First-principles data

GdCd$_{11}$O$_7$NS$_4$ (P1); r2SCAN meta-GGA; heat of formation: -1.06 eV/atom
Na3Ta7O19 (P63/m), no spin; r2SCAN meta-GGA; heat of formation: -2.89 eV/atom
ThPd2Si2 (I4/mmm); r2SCAN meta-GGA; heat of formation: -0.96 eV/atom
LiCo$_{15}$(TeO$_3$)$_8$F$_{16}$ (P1); r2SCAN+U; heat of formation: -1.70 eV/atom
Cs$_3$SeS$_4$ (C2/m); r2SCAN+rVV10; heat of formation: -0.88 eV/atom
V17Fe3Sb16 (P2); r2SCAN meta-GGA; heat of formation: -0.16 eV/atom
TlAsO$_2$ (Pbcm); r2SCAN+rVV10; heat of formation: -1.15 eV/atom
Hf$_8$Cd$_8$O (Pmm2), no spin; r2SCAN meta-GGA; heat of formation: -0.23 eV/atom
BeZn$_2$Si$_3$As$_6$ (Fdd2); r2SCAN meta-GGA; heat of formation: -0.28 eV/atom
Ni$_6$Ge$_2$B (P$\bar{6}$2m); r2SCAN meta-GGA; heat of formation: -0.28 eV/atom
Au$_3$Zn (R$\bar{3}$m); r2SCAN meta-GGA; heat of formation: -0.09 eV/atom
V$_2$SiO$_4$ (Pnma); r2SCAN meta-GGA; heat of formation: -2.58 eV/atom
Sr$_{39}$LaCu$_{15}$HgO$_{64}$ (C2); r2SCAN+U; heat of formation: -2.31 eV/atom
GaTaW$_8$Se$_3$S$_{15}$ (P3m1); r2SCAN+rVV10; heat of formation: -0.84 eV/atom
KCa6O6(O2) (P21/c); r2SCAN+U; heat of formation: -2.79 eV/atom
Ni$_9$O$_{14}$ (P$\bar{1}$); r2SCANh; heat of formation: -1.11 eV/atom